DFT results

At the r²SCAN+rVV10 level, monoclinic AgIn$_{3}$As$_{2}$Te$_{2}$ [C2] shows a magnetization M of 0.00 Bohr magnetons per atom.
At the r²SCAN+rVV10 level, monoclinic Sc$_{5}$AsSe$_{5}$ [C2/m] shows a magnetization M of 0.00 Bohr magnetons per atom.
According to hybrid DFT (HSE06), cubic Pb$_{2}$ScTaO$_{6}$ has a magnetization M of 0.00 Bohr magnetons per atom.
According to HSEsol, PbIn16Ge7Te32 [I-4] has a magnetization M of 0.00 Bohr magnetons per atom.
At the DFT (r2SCAN) level, tetragonal Sc$_{3}$InS$_{6}$ [I4$_{1}$/amd] shows a magnetization M of 0.00 Bohr magnetons per atom.
According to DFT (r2SCAN), NiGe(BO3)2 [R-3] (remark: the magnetic order is undecided) has a magnetization M of 0.20 Bohr magnetons per atom.
According to DFT (r2SCAN), monoclinic Ti$_{5}$N$_{4}$ [C2/m] has a magnetization M of 0.00 Bohr magnetons per atom.
According to DFT (r2SCAN), Cr5Si3 [I4/mcm] has a magnetization M of 0.00 Bohr magnetons per atom.